Computed values

Compound, Case, Method, Result
Zr in place of one W atom 4.4 Å below the W(110) surface, -, rev-vdW-DF2, Zr height above the topmost atoms of the clean surface -4.40 Å; off-centre displacement of the zirconium atom 0.02 Å; distance from the zirconium atom to its nearest tungsten neighbor 2.78 Å; Zr Bader charge 1.12 e; maximum displacement of the host atoms 0.06 Å
Ni/Si-terminated NiSi(111) with one Si atom 4.9 Å below the surface replaced by Zr, axes chosen so that b < a < c, rev-vdW-DF2, Zr height above the topmost atoms of the clean surface -4.62 Å; off-centre displacement of the zirconium atom 0.40 Å; distance from the zirconium atom to its nearest nickel neighbor 2.48 Å; distance from the zirconium atom to its nearest silicon neighbor 2.81 Å; Zr Bader charge 1.48 e; maximum displacement of the host atoms 0.54 Å
Si-terminated Mo3Si(110) surface with one Si atom at 3.2 Å depth replaced by Zr, -, rev-vdW-DF2, Zr height above the topmost atoms of the clean surface -3.13 Å; off-centre displacement of the zirconium atom 0.11 Å; distance from the zirconium atom to its nearest molybdenum neighbor 2.73 Å; Zr Bader charge 1.04 e; maximum displacement of the host atoms 0.21 Å